Computed values

CdIn7 [Fm-3m] by SevenNet-l3i5 (machine-learned potential) => elastic modulus C11 29.62 GPa, elastic modulus C12 32.02 GPa, elastic modulus C44 -1.97 GPa
In4NPAs2 [P-4m2, tetragonal] by GFN1-xTB (tight binding) => elastic modulus C11 92.95 GPa, elastic modulus C12 43.38 GPa, elastic modulus C13 49.24 GPa, elastic modulus C33 73.06 GPa, elastic modulus C44 -8.54 GPa
RuCo4NiPt2 [R-3m, rhombohedral] by PET-OMat-S (machine-learned potential) => elastic modulus C11 288.3 GPa, elastic modulus C12 163.7 GPa, elastic modulus C13 101.9 GPa, elastic modulus C33 352.3 GPa, elastic modulus C44 3.74 GPa
VPbO2 [R-3m, rhombohedral] by DFT-r2SCAN (remark: doubtful: the cell is unstable against strain in DFT) => elastic modulus C11 -435.2 GPa, elastic modulus C12 811.9 GPa, elastic modulus C13 48.34 GPa, elastic modulus C33 274.8 GPa, elastic modulus C44 -25.63 GPa
CdAu4As2 [R-3m, rhombohedral] by PET-OMAD-S (machine-learned potential) => elastic modulus C11 136.8 GPa, elastic modulus C12 125.1 GPa, elastic modulus C13 78.41 GPa, elastic modulus C33 108.1 GPa, elastic modulus C44 -2.11 GPa
CuSn2 [Fm-3m], on the lattice of IrSn2 by PET-MAD-S 1.6 (machine-learned potential) => elastic modulus C11 124.0 GPa, elastic modulus C12 56.89 GPa, elastic modulus C44 -1.78 GPa
YLa2O4Cl [P4/mmm, tetragonal] by SevenNet-l3i5 (machine-learned potential) => elastic modulus C11 141.4 GPa, elastic modulus C12 54.24 GPa, elastic modulus C13 16.11 GPa, elastic modulus C33 64.24 GPa, elastic modulus C44 -10.10 GPa
PbCdSe2 [I-42d] by DFT-HSE06 (remark: doubtful: the cell is unstable against strain in DFT) => elastic modulus C11 49.43 GPa, elastic modulus C12 39.14 GPa, elastic modulus C13 37.70 GPa, elastic modulus C33 42.30 GPa, elastic modulus C44 -0.83 GPa